Calculations on a neutral Ti-on-Nb antisite in Ti4NbN5 in R-3m (40-atom cell, from the pure elements) with PBEsol yield a formation enthalpy of -1.42 eV.
Calculations on neutral $\mathrm{V_{N}}$ in Nb$_5$CN$_4$ in I4/m (30-atom supercell, referenced to the pure elements) with r²SCAN (remark: doubtful: it includes the strain energy of another functional's geometry) yield a formation enthalpy of 1.32 eV.
With SevenNet-l3i5 (machine-learned potential), we obtain for a neutral Sr vacancy in cubic SrF2 in Fm-3m (24-atom cell, F-rich) a formation enthalpy of 1.88 eV.
With PBE, we obtain for neutral $\mathrm{Zr_{Co}}$ in BiCo$_4$Zr$_4$Sb$_3$ in P$\bar{4}$3m (24-atom supercell, referenced to the pure elements) a formation enthalpy of 5.77 eV.